{"compound": "SrPbPI", "space_group": "Pmm2", "method": "PBE+D3(BJ)", "volume per atom [Å³ per atom]": 43}
{"compound": "perovskite AlTi3N", "method": "PBEsol+U", "lowest ω_opt(Γ) (< 0 if imaginary) [cm⁻¹]": 166.3}
{"compound": "Ga3AlLi4O8", "space_group": "#1", "system": "biaxially strained by +1.2% in the (001) plane", "method": "DFT-r2SCAN", "lattice constant a [Å]": 5.039, "unit-cell parameter b [Å]": 5.433, "cell parameter along the c axis [Å]": 6.273, "crystal density [g/cc]": 3.789, "mean NN distance [Å]": 1.857, "shortest Al nearest-neighbour distance [Å]": 1.772}
{"compound": "IrCo3Si4", "space_group": "#146", "method": "GFN1-xTB (tight binding)", "bulk modulus B0 [GPa]": 171}